Task: estimate the transition-state theory on rev-vdW-DF2//r2SCAN+rVV10 result for the reaction Zr(NMe2)4 → C8H23N4Zr* + H* (by C-H scission; Zr(NMe2)4 = tetrakis(dimethylamido)zirconium) at a full inhibitor layer of aniline (bound by aniline → C6H6N* + ½ H2; 2.0 per nm²) on bare W(110) (1.48 nm² cell, gas at 10 Pa) (remark: not checked against measurements; with estimated vibrations).
Answer: decadic logarithm of the reverse reaction rate constant, k in s⁻¹, at 250 °C 4.7 and log10 of the reaction probability per impingement at T = 250 °C -7.2

Q: What does transition-state theory on optB88-vdW//r2SCAN+rVV10 give for the reaction [C4H9S]* + MoOF4 → F* + [C4H9S]MoOF3* at a full inhibitor layer of butanethiol (bound by BuSH → C4H9S* + ½ H2; 5.6 per nm²) on pristine (100) surface of TiN (1.78 nm² cell, gas at 10 Pa) (remark: not checked against measurements; from a constrained structure, not a true saddle; in the adsorbed product the ligand only bridges to the surface; other bonds change too; the reference layer relaxed to a lower form; the top may be a constrained point on the way into the layer; with estimated vibrations)?
A: The decadic logarithm of the reverse reaction rate constant, k in s⁻¹, at 400 °C is 1.6.

Q: What does transition-state theory on rev-vdW-DF2//r2SCAN+rVV10 give for the reaction MoCl5 → MoCl5* (between the inhibitors) at a full inhibitor layer of butanethiol (bound by BuSH → C4H9S* + ½ H2; 5.7 per nm²), less one molecule per cell, on Ru(0001) (clean surface) (1.57 nm² cell, gas at 10 Pa) (remark: not checked against measurements; from a constrained structure, not a true saddle; the inhibitors move aside, over an unknown barrier; the top may be a constrained point on the way into the layer; with estimated vibrations)?
A: The decadic logarithm of the reverse reaction rate constant, k in s⁻¹, at 400 °C is 0.2 and the log10 of the reaction probability per impingement at T = 400 °C is 0.0.

Task: estimate the transition-state theory on optB88-vdW//r2SCAN+rVV10 result for the reaction Mo(CO)6 → Mo(CO)5* + CO* at a full inhibitor layer of butanethiol (bound by BuSH → C4H9S* + ½ H2; 5.9 per nm²) on bare Mo(110) (1.54 nm² cell, gas at 10 Pa) (remark: not checked against measurements; a higher saddle may lie on the way; from a constrained structure, not a true saddle; other bonds change too; the inhibitors move aside, over an unknown barrier; the top may be a constrained point on the way into the layer; with estimated vibrations).
Answer: decadic logarithm of the reverse reaction rate constant, k in s⁻¹, at 250 °C -8.6